{"formula": "underdense amorphous InGaZnO4 of density 4.75 g/cm³", "case": "In atom (bonded to 6 O; to 5 O without the defect; 2.83 Å from the defect) at interstitial H (charge -1; as a hydroxyl; nearest metals In at 2.7 Å, In at 2.8 Å, In at 2.8 Å, Ga at 2.8 Å and Ga at 2.9 Å)", "xc": "r2SCAN", "remark": "such values missed their lab check, which had only other elements; a learned potential made the glass; it may ionize in a larger cell; metals trap two of the electrons, and in HSE06 such forms are almost never as stable as charge +1; includes a lasting rearrangement of the glass", "¹¹⁵In NMR quadrupolar coupling parameter C_Q [MHz]": 273, "asymmetry ηQ of the quadrupole coupling tensor": 0.25}